Simulation summary

r2SCAN gives Heusler LiPd2Ge in Fm-3m a formation energy of -0.60 eV/atom.
PBE predicts that PtNiGe in Pmmn (remark: doubtful: it includes the strain energy of another functional's geometry) has a formation energy of -0.21 eV/atom.
r2SCAN gives LiCuClBr in P3m1 a formation energy of -1.19 eV/atom.
revTPSS predicts that BaPbTiSnO6 in Imm2 (remark: doubtful: it includes the strain energy of another functional's geometry) has a formation energy of -2.25 eV/atom.